{"formula": "bare silicon (001) wafer surface, 2×1 reconstructed", "case": "reaction SiHCl3(g) → SiCl3* + H* (dissociative adsorption; SiCl3 goes to the Ge atom and H to the Si atom) at neighbouring atoms of two dimers in one row (bare Si and bare Ge), A = 2.36 nm² per surface cell", "xc": "rev-vdW-DF2//r2SCAN+rVV10", "remark": "not checked against measurements", "adsorption energy before reaction (negative if bound) [eV]": -0.41}
{"formula": "β-ZrF4(100) carrying one extra ZrF4 formula unit", "case": "ligand transfer F* + Hacac → acac* + HF, which hands acac to the added Zr atom (originally bonded to 6 F), surface area of 1.54 nm² per cell", "xc": "HSE06-D3(BJ)//r2SCAN+rVV10", "remark": "not checked against measurements", "adsorption energy before reaction (negative if bound) [eV]": -1.49, "reaction energy ΔE = E(separated products) − E(separated reactants), lowest-energy surface structure found [eV]": -0.90}
{"formula": "hydroxylated α-cristobalite SiO2(101) with 4.9 single silanols per nm²", "case": "etch step (*NH)2(*O)SiF + HCl(g) → (*NH)(*O)SiClF···*NH2 (HCl adding across the Si-N back bond; NH in place of two of the site's O neighbours), surface area of 1.63 nm² per cell", "xc": "r2SCAN+rVV10", "remark": "not checked against measurements", "adsorption energy before reaction (negative if bound) [eV]": -0.41, "reaction energy relative to the separated reactants [eV]": -0.06}
{"formula": "Si(100)-2×1 with the dangling bond of every dimer atom saturated by one F", "case": "etch step (*O)(*Si)(*SiF)SiF + HF(g) → (*O)(*Si)SiF2 + *SiHF (HF breaking the Si-Si dimer bond; O inserted in one of its back bonds), simulation cell of 1.18 nm²", "xc": "r2SCAN+rVV10", "remark": "not checked against measurements", "reactant adsorption energy (negative if bound) [eV]": -0.40, "product energy relative to the separated reactants [eV]": -2.04}
{"formula": "H-covered Ge(100)-(2×1) at 1 ML (one H per dimer atom)", "case": "reaction Ge-H* + SiCl4 → Ge-SiCl3* + HCl (ligand exchange on a hydrogen-ended surface), A = 1.28 nm² per surface cell", "xc": "rev-vdW-DF2//r2SCAN+rVV10", "remark": "not checked against measurements", "adsorption energy before reaction (negative if bound) [eV]": -0.29, "energy of reaction between isolated reactants and isolated products [eV]": 0.20, "product-complex energy relative to the separated reactants (products adsorbed, not yet desorbed) [eV]": 0.06, "desorption energy E_des (gaseous product) [eV]": 0.14}
{"formula": "clean β-Ga2O3(010) surface", "case": "ligand transfer O* + BBr3 → O-BBr2* + Br*, which hands Br to a top Ga atom (originally bonded to 3 O), surface area of 1.37 nm² per cell", "xc": "RPBE//r2SCAN+rVV10", "remark": "not checked against measurements; the surface is metastable, as it has a lower form", "adsorption energy before reaction (negative if bound) [eV]": -0.99, "reaction energy relative to the separated reactants [eV]": -2.86, "ΔE (separated reactants → product, best site) [eV]": -2.83}
{"formula": "hydroxylated MgO(111), with 13.1 bridging OH per nm²", "case": "reaction O-H* + InMe3 → O-InMe2* + CH4 (first ligand exchange), in-plane supercell area of 0.91 nm²", "xc": "HSE06-D3(BJ)//r2SCAN+rVV10", "remark": "not checked against measurements", "reactant adsorption energy (negative if bound) [eV]": -1.34, "E(separated products) − E(separated reactants) [eV]": -1.55, "reaction energy ΔE from non-interacting reactants to adsorbed products, desorption not included [eV]": -1.76, "desorption energy of the gaseous byproduct [eV]": 0.21}
{"formula": "hydroxylated rutile SnO2(110) with 4.7 terminal and 4.7 bridging OH groups per nm²", "case": "reaction O-H* + InEt3 → O-InEt2* + C2H6 (first ligand exchange), A = 1.29 nm² per surface cell", "xc": "rev-vdW-DF2//r2SCAN+rVV10", "remark": "not checked against measurements; other bonds change too; sensitive to the slab's thickness", "adsorption energy before reaction (negative if bound) [eV]": -0.71, "energy of reaction between isolated reactants and isolated products [eV]": -1.90, "product-complex energy relative to the separated reactants (products adsorbed, not yet desorbed) [eV]": -2.13, "desorption energy E_des (gaseous product) [eV]": 0.22}